{"compound": "4H-SiC", "space_group": "P63mc", "system": "Ga on Si's site next to Ti on Si's site, 4H polytype, charge 0, spin 1/2, on the hexagonal site of Si and the quasi-cubic site of Si, about Cs symmetry, nucleus: Si with 4 C at 1.85 to 1.90 Å, 1.85 Å from the atom with the most spin, mean of 2 alike", "method": "HSE06", "remark": "probably depends on the cell's size", "net spin within the atom's Voronoi cell [electrons]": 0.000, "atomic s spin population ρs (PAW sphere) [electrons]": -0.002, "integrated p spin density inside the atomic PAW sphere [electrons]": -0.003, "d contribution to the site's PAW-sphere spin magnetisation [electrons]": 0.004}
{"compound": "SiO2(101) (α-cristobalite, 4.9 single silanols/nm²)", "system": "band of the bend of OH bonded to Si (the higher in wavenumber of 2 such; one mode per cell) at the reacting site after the step O-Ru(C5H5)* + H2O + H2O → O-Ru(OH)* + CpH + H2O (earlier: RuCp2 binds at O-H and loses Cp as CpH), 1.6 nm² cell", "method": "r2SCAN+rVV10", "remark": "such values missed their lab check in r2SCAN+rVV10; the product may have lower forms", "harmonic frequency [1/cm]": 1087, "harmonic vibrational frequency upon H-to-D isotopic substitution [1/cm]": 812}
{"compound": "the reaction HCOOH* → CHOH* + O* on Mo(110) precovered with 5.3 I per nm²", "system": "1.12 nm² cell", "method": "rev-vdW-DF2", "remark": "not checked against measurements", "ΔrE for separately adsorbed species [eV]": -1.01}
{"compound": "hydroxylated monoclinic HfO2(001), with 7.6 bridging OH per nm²", "system": "one impact of a neutral 25 eV Ar atom, incident along the normal, aimed at a point 0.1 Å from the highest Hf atom, on a line that passes 1.83 Å from O at the top and 1.78 Å from O 0.3 Å below the top, slab at 0 K, at the moment of the greatest force on the projectile", "method": "PBEsol on r2SCAN geometries", "remark": "not checked against measurements; one trajectory, not a mean", "E_pot − E_pot(slab at rest, projectile at ∞) [eV]": 18.73}
{"compound": "transition state of the gas-phase addition W((CH3)3CN)2(N(CH3)2)2 + SiH2Cl2 → W(SiH2ClNC(CH3)3)((CH3)3CN)(N(CH3)2)2Cl", "system": "singlet path", "method": "ωB97X-D3(BJ)", "interatomic distance R(Si-Cl) of the cleaving bond [Å]": 2.43, "Mayer bond order of the scissile silicon–chlorine bond": 0.59, "d(W–Cl) of the forming bond [Å]": 3.19, "Mayer's bond order for the nascent tungsten-chlorine bond": 0.28, "d(Si–N) of the forming bond [Å]": 1.79, "Mayer's bond order for the nascent silicon-nitrogen bond": 0.87}
{"compound": "slab of Pca2_1 Hf0.5Zr0.5O2(111) in contact on both sides with the (111) surface of short-circuited iridium electrodes", "system": "6 cation planes thick, ordered alloy, fcc Ir strained to fit the film, abrupt single-domain model, polarization counted from cubic fluorite, with 1/2 O removed and 1/2 N added for each outermost cation at its top interface, polarized away from the top interface", "method": "PBEsol on r2SCAN+rVV10 geometries", "remark": "not checked against measurements", "n-type Schottky barrier shift at the top interface with respect to the stoichiometric case [eV]": -0.13}
{"compound": "O1 Zn1", "system": "Ag–N complex (Ag_Zn–N_O), charge +3, spin 1/2, about Cs symmetry, nucleus: Ag with 2 O at 2.00 Å and 1 N at 2.04 Å, part of the defect, 2.04 Å from the atom with the most spin", "method": "PBEsol on HSE06 geometries", "net spin within the atom's Voronoi cell [electrons]": 0.000}
{"compound": "tetragonal Al3 Zr1", "space_group": "I4/mmm", "system": "D023 structure, in tension along [100], other stresses relaxed", "method": "r²SCAN", "remark": "past the first instability in r2SCAN", "ε_trans (⊥ load, ⊥ [010]) at ε_axial = +12.5% [%]": -1.2, "ε_trans (⊥ load, ⊥ [010]) at ε_axial = +15% [%]": -1.4, "ε_trans (⊥ load, ⊥ [010]) at ε_axial = +17.5% [%]": -1.8, "ε_trans (⊥ load, ⊥ [010]) at ε_axial = +20% [%]": -1.7, "ε_trans (⊥ load, ⊥ [010]) at ε_axial = +21.2% [%]": -1.5}
{"compound": "OH/NH-terminated β-Si3N4(0001) (6.0 OH/nm², 6.0 NH/nm²)", "system": "etch step (*N)2(*NH)Si(OH) + HF(g) + NH3(g) → (*N)2SiF(OH)···*NH2 + NH3(g) (HF adding across the Si-N back bond (to *NH), with NH3 as the proton's relay), 1.50 nm² cell", "method": "rev-vdW-DF2//r2SCAN+rVV10", "remark": "not checked against measurements; the surface is metastable, as it has a lower form", "ΔE_rxn with reactants and products at infinite separation [eV]": 0.40, "reaction energy from separated reactants to adsorbed products [eV]": -0.28, "desorption energy E_des of the volatile product [eV]": 0.68}
{"compound": "CC(O)O adsorbed on Ru(10-15) already carrying 14.8 O adatoms per square nanometre", "system": "1.35 nm² cell", "method": "optB88-vdW//rev-vdW-DF2", "remark": "the same calculation in rev-vdW-DF2 missed its lab check on clean surfaces; the layer rearranges into a higher form than its reference, and a lower one may exist; the search may have missed a lower arrangement of the layer", "formation energy relative to CH4(g), H2O(g) and H2(g) [eV]": 5.37, "change in adsorption energy relative to the clean surface (positive = weaker binding) [eV]": 3.63}
{"compound": "Si(001)/SiO2/HfO2 stack", "system": "O atom (bonded to 3 Hf at 2.04 to 2.10 Å; 2.5 Å from the defect's centre; 3.3 Å into the amorphous HfO2 from the SiO2/HfO2 interface nearest the channel's upper face) at an O vacancy (charge 0; 1.1 Å into the amorphous HfO2 from the SiO2/HfO2 interface nearest the channel's upper face) in a stack", "method": "r2SCAN ΔSCF on HSE06 geometries", "remark": "atoms' shifts narrowly missed their lab check; one small model of the interface; a final state kept from drawing electrons into an empty level", "ΔEB(O 1s) relative to the same atom in the defect-free system [eV]": 0.03}
{"compound": "bare θ-TaN(0001), ending in Ta", "system": "surface Ta atom (bonded to 3 N, and to Si and Cl of the adsorbate; level with the adsorbate-free surface's top heavy atom) beside reacted SiMe3Cl (split into C2H6Si (on Ta), CH3 (on Ta) and Cl (on Ta)), coverage 1.12 per nm²", "method": "r2SCAN ΔSCF on r2SCAN+rVV10 geometries", "remark": "its lab check passed, but had no case like this; the surface is metastable, as it has a lower form; other products may be lower", "Ta 4f7/2 binding energy shift relative to the substrate peak [eV]": -0.86, "initial-state contribution to the Ta 4f7/2 core-level shift relative to the substrate peak [eV]": -0.45, "final-state contribution to the Ta 4f7/2 core-level shift relative to the substrate peak [eV]": -0.41}
{"compound": "monoclinic ZrO2", "system": "F–Ge complex (F_O–Ge_Zr), charge 0, spin 1/2, on the O site with 3 Zr at a mean 2.09 Å, about C1 symmetry, nucleus: O with 1 Ge at 1.83 Å and 2 Zr at 2.07 to 2.17 Å, 1.83 Å from the atom with the most spin", "method": "r2SCAN on HSE06 geometries", "remark": "this charge is never the stable one", "e²qQ/h for ¹⁷O [MHz]": -3.83, "net spin within the atom's Voronoi cell [electrons]": 0.067}
{"compound": "CH2 adsorbate on the RhAl(110) slab with mixed Al–Rh termination and a pre-existing adlayer of 5.9 Al(CH3) units per nm²", "system": "1.01 nm² cell", "method": "optB88-vdW//rev-vdW-DF2", "remark": "the same calculation in rev-vdW-DF2 missed its lab check on clean surfaces", "E_f (vs. CH4(g), H2(g)) [eV]": 2.04, "change in adsorption energy relative to the clean surface (positive = weaker binding) [eV]": 0.70}
{"compound": "Al1 N1", "system": "Ge–Y complex (Ge_Al–Y_Al), charge 0, spin 1/2, about C1 symmetry, nucleus: N with 2 Al at 1.83 to 1.84 Å, 1 Ge at 1.91 Å and 1 Y at 2.19 Å, 1.91 Å from the atom with the most spin", "method": "DD-PBE0 on HSE06 geometries", "remark": "this charge is never the stable one", "isotropic hyperfine parameter A_iso of ¹⁴N [MHz]": 44.6, "¹⁴N dipolar HFCC A_dip (A∥ = A_iso + 2A_dip) [MHz]": 6.01, "net spin within the atom's Voronoi cell [electrons]": 0.126}
{"compound": "gas-phase dissociative ionization e⁻ + SiF3(NMe2) → SiF3 + NMe2⁺ (rearranged) + 2 e⁻", "method": "ωB97M-V//ωB97X-D3(BJ)", "remark": "not checked against measurements", "minimum energy thermochemically required for the reaction at 0 K [eV]": 10.33}
{"compound": "Ge(100)-(2×1) with coadsorbed SH and H (one pair per dimer, all SH along one edge of the dimer row)", "system": "band of the Ge-S stretch of SH bonded to Ge (2 modes per cell) at the reacting site before the step S-H* + MoO2Cl2 → S-MoO2Cl* + HCl, 1.3 nm² cell", "method": "rev-vdW-DF2", "remark": "not checked against measurements", "IR intensity per cell from the dynamic dipole normal to the surface [km/mol]": 9.3}
{"compound": "the reaction SiH4* → SiH3* + H* on Rh(111) precovered with 11.9 F per nm²", "system": "1.01 nm² cell", "method": "optB88-vdW//rev-vdW-DF2", "remark": "the same calculation in rev-vdW-DF2 missed its lab check on clean surfaces' barriers", "ETS − E(gas-phase reactant) [eV]": -0.10}
{"compound": "Cl:Si(001)-2×1", "system": "reaction P(SiH3)3(g) + Cl* → P(SiH3)2* + SiH3Cl(g) (exchange with a surface group; the two bonds swap partners) at a surface Si atom, 2.36 nm² cell", "method": "HSE06-D3(BJ)//r2SCAN+rVV10", "remark": "not checked against measurements", "adsorption energy prior to reaction (negative values indicate binding) [eV]": -0.44, "reaction energy with reactants and products at infinite separation [eV]": -0.16, "reaction energy from isolated reactants to adsorbed products (before desorption) [eV]": 0.04}
{"compound": "ligand-exchange pathway from ScH2Br + BH3 to ScH3 + BH2Br in the gas phase", "method": "ωB97M-V//ωB97X-D3(BJ)", "remark": "not checked against measurements", "reaction enthalpy ΔHr (298 K) [kJ/mol]": 139.7, "Gibbs free energy of the products relative to the reactants at 100 °C and 1 bar [kJ/mol]": 140.0, "Gibbs free energy of the products relative to the reactants at 200 °C and 1 bar [kJ/mol]": 140.1, "Gibbs free energy of the products relative to the reactants at 300 °C and 1 bar [kJ/mol]": 140.2, "Gibbs free energy of the products relative to the reactants at 400 °C and 1 bar [kJ/mol]": 140.2}
{"compound": "surface dissociation step CH2C* + * → CHC* + H* on Al/Ru-terminated RuAl(110)", "method": "RPBE//rev-vdW-DF2", "remark": "not checked against measurements", "ΔrE for separately adsorbed species [eV]": 0.09}
{"compound": "fivefold site of GaF3(01-12)", "system": "reaction Ga* + 3 F* + 3 C2H6(g) → Ga vacancy + Ga(C2H5)3(g) + 3 HF(g) at a top Ga atom (originally bonded to 5 F), 2.01 nm² cell", "method": "HSE06-D3(BJ)//r2SCAN+rVV10", "remark": "r2SCAN+rVV10 missed its lab check on which materials etch", "overall energy of reaction per atom etched [eV]": 7.12}
{"compound": "the aqueous oxidation of the Si-H bond of Si(SiH3)F2-H (a cluster model of silicon) by H2O2 with HCl", "system": "3 further explicit waters, etchant at 1 mol/L, its parts already together, multistep oxidation", "method": "r2SCAN-D4/SMD//B3LYP-D4", "remark": "this method missed its lab check", "G(reactant complex) − G(separated reactants) at 25 °C [kJ/mol]": 23.0, "G(adduct intermediate) − G(separated reactants) at 25 °C [kJ/mol]": 44.7, "Gibbs energy of the second transition state relative to the separated reactants (Si-O forms, H-O forms, Si-H breaks, O-O breaks and H transfer, 25 °C) [kJ/mol]": 56.9, "free energy of the product complex with respect to the isolated reactants at 25 °C [kJ/mol]": -452.3}
{"compound": "zircon-type HfSiO4", "system": "Ti–H complex (Ti_Hf–H_i), charge 0, spin 1/2, about C1 symmetry, nucleus: O with 1 Si at 1.62 Å, 1 Hf at 2.11 Å and 1 Ti at 2.17 Å, 2.17 Å from the atom with the most spin", "method": "HSE06", "¹⁷O HFC principal value Aii (lowest in magnitude) [MHz]": 0.94, "¹⁷O A-tensor eigenvalue of intermediate magnitude [MHz]": 2.47, "oxygen-17 hyperfine interaction tensor eigenvalue farthest from zero [MHz]": 3.63, "core-polarisation term of the isotropic ¹⁷O HFCC [MHz]": -0.65}